DFT results

Calculations on a neutral N-on-As antisite (site 2 of 2) in GaAl2N2As (P3m1) (48-atom cell, from the pure elements) with BEEF-vdW (remark: doubtful: it includes the strain energy of another functional's geometry) yield a formation energy of -2.18 eV.

With DFT-r2SCAN, we obtain for neutral antisite Cd on the Cu sublattice (Cd(Cu)) in Cu₂CdGeS₂Te₂ (Fmm2, no. 42) (32-atom host supercell) a mean outward shift of the defect site's first shell of neighbours of 0.215 Å and a largest shift of a host atom of 0.277 Å.

With MACE-MPA-0 (machine-learned potential), we obtain for Ge substituting for Fe in FePt2Ni (P4/mmm) (1 in 8) a substitution energy of -0.19 eV.

Calculations on the Mg-Ni-Zn compound MgNi₄Zn (F4̄3m, no. 216) with DFT-r2SCAN yield a density of states within about 0.4 eV of the Fermi level of 0.904 states/eV per atom.

Calculations on a (112̄0)-oriented surface of strontium lanthanum zinc silicide SrLaZn₂Si₂ (P3̄m1, no. 164) (6.3 Å thick film) with DFT-HSE06 (remark: doubtful: it includes the strain energy of another functional's geometry) yield a surface energy of 1.18 J/m2.

With DFT-HSE06, we obtain for a neutral native Te interstitial (Teᵢ) in scandium telluride Sc₅Te₂ (Cmcm, no. 63) (28-atom host supercell) a density of states within about 0.4 eV of the Fermi level of 0.647 states/eV per atom.

With DFT-r2SCAN, we obtain for LaIrSiP (P4/nmm, no. 129) a density of states within about 0.4 eV of the Fermi level of 0.316 states/eV per atom.

With optPBE-vdW, we obtain for an ultrathin sheet of AsO₂ an electron affinity of 5.16 eV.

Calculations on the La-Ir-Ru-Ni compound La₂IrRu₂Ni (C2/m, no. 12) with N12 yield a formation energy of -0.37 eV/atom.

With HISS, we obtain for Mo substituting for W (site 2 of 4) in W4Ni3 (P1) (1 in 16) a density of states within about 0.4 eV of the Fermi level of 0.557 states/eV per atom.

Calculations on substitutional Zn on the Te site (Zn(Te)) (6-fold site) in Te₄O₉ (R3̄, no. 148) (1 in every 8 substituted) with PBEsol+D3 yield a computed widest gap near the Fermi level of 2.042 eV and a computed gap between filled and empty levels of 0.000 eV.

With mBEEF, we obtain for neutral antisite Ti on the Nb sublattice (Ti(Nb)) in potassium titanium niobium oxide K₃TiNb₂O₉ (P3̄m1, no. 164) (30-site supercell, all Δμ = 0 relative to the elemental phases) (remark: doubtful: it includes the strain energy of another functional's geometry) a formation energy of 1.48 eV.

With DFT-r2SCAN, we obtain for substitutional Mo on the Mg site (Mo(Mg)) in wurtzite MgTe (P6₃mc, no. 186) (1 in every 24 substituted) a net spin moment of the cell of 4 μB and a largest spin moment on one atom of 3.055 μB.

With PET-OMAD-S (machine-learned potential), we obtain for substitutional S on the Cl site (S(Cl)) (site 2 of 3) in lanthanum indium chloride La₄InCl₅ (P1̄, no. 2) (1 in every 20 substituted) a substitution energy of -0.25 eV.

With EV93, we obtain for the Ni-Cu-Zn compound NiCu₇Zn₄ (P1̄, no. 2) a density of states within about 0.4 eV of the Fermi level of 0.338 states/eV per atom.

With r2SCAN+SOC, we obtain for neutral antisite P on the Pt sublattice (P(Pt)) in barium platinum phosphide BaPt₂P₂ (I4/mmm, no. 139) (25-atom host supercell) a density of states within about 0.4 eV of the Fermi level of 0.323 states/eV per atom.

With DFT-r2SCAN, we obtain for substitutional Ag on the Pb site (Ag(Pb)) in Pt-Pb compound PtPb₂ (I4/mcm, no. 140) (1 in every 16 substituted) a density of states within about 0.4 eV of the Fermi level of 0.463 states/eV per atom.

Calculations on a (112̄0)-oriented surface of Sr-Ga compound SrGa₅ (P6/mmm, no. 191) (6.8 Å thick film) with DFT-PBEsol yield a density of states within about 0.2 eV of the Fermi level of 0.335 states/eV per atom.

With DFT-PBEsol, we obtain for a neutral Ga vacancy (V(Ga)) in Ga₂BAs₃ (I4̄m2, no. 119) (54-site supercell, all Δμ = 0 relative to the elemental phases) (remark: doubtful) a formation energy of 1.77 eV.

Calculations on substitutional Si on the P site (Si(P)) in Al₄N₃P (Pm, no. 6) (1 in every 4 substituted) with DFT (LDA) (remark: doubtful) yield a net spin moment of the cell of 0.244 μB and a largest spin moment on one atom of 0.016 μB.

With mBEEF, we obtain for Pd₂Ge₂S₄TeSe (Cm, no. 8) an electron effective mass of 0.42 m_e.

With r2SCAN+rVV10, we obtain for the Hf-Mn-Ir compound Hf₂MnIr (P4/mmm, no. 123) a density of states within about 0.4 eV of the Fermi level of 0.311 states/eV per atom.

With PBEsol+DMFT, we obtain for tetragonal ZnV₂O₄ a largest lasting moment of a d shell in the paramagnet of 1.880 μB and a largest instantaneous moment of a d shell of 2.130 μB.

With DFT-PBEsol, we obtain for substitutional Al on the Mg site (Al(Mg)) (12-fold site) in Sr-Mg-Zn compound SrMg₆Zn₄ (P6̄m2, no. 187) (1 in every 18 substituted) a density of states within about 0.4 eV of the Fermi level of 0.363 states/eV per atom.

With AM05, we obtain for substitutional Lu on the Rh site (Lu(Rh)) in Ti-Rh compound Ti₂Rh (I4/mmm, no. 139) (1 in every 9 substituted) a density of states within about 0.4 eV of the Fermi level of 0.939 states/eV per atom.

With r2SCAN+SOC, we obtain for the (101) surface of Sc3Ru2Pt (P4/mmm) (12.2 Å film) (remark: doubtful: it includes the strain energy of another functional's geometry) a surface energy of 2.19 J/m2.

With DFT (LDA), we obtain for the yttrium neptunium antimonide YNpSb₂ (P4/mmm, no. 123) a magnetic moment of 0.98 μB/atom.

Calculations on substitutional Zn on the Ni site (Zn(Ni)) (5-fold site) in titanium nickel silicide TiNi₂Si₃ (I4/mmm, no. 139) (1 in every 16 substituted) with DFT-PBEsol (remark: doubtful: it relaxed to a cell whose proportions differ from the given one's by over 8%) yield a substitution energy of 2.74 eV.

Calculations on substitutional Ag on the Pt site (Ag(Pt)) (next to 1 Mg and 11 Pt) in Mg-Pt compound MgPt₈ (I4/mmm, no. 139) (1 in every 24 substituted) with DFT-r2SCAN yield a substitution energy of 0.48 eV.

Calculations on Sr₂Sn₂Se₃S (Cm, no. 8) with r2SCAN-L (remark: doubtful: it includes the strain energy of another functional's geometry) yield a formation energy of -1.37 eV/atom.

With DFT-PBEsol, we obtain for MnCr2WO8 (Cmmm) (remark: not the ground state) a density of states within about 0.4 eV of the Fermi level of 0.438 states/eV per atom, a spin polarisation near the Fermi level of 44.99 % and a largest spin moment on one atom of 2.773 μB.

With DFT-r2SCAN, we obtain for substitutional Hg on the In site (Hg(In)) in Ti-Ir-In compound Ti₃Ir₄In (P4/mmm, no. 123) (1 in every 4 substituted) a substitution energy of 1.06 eV.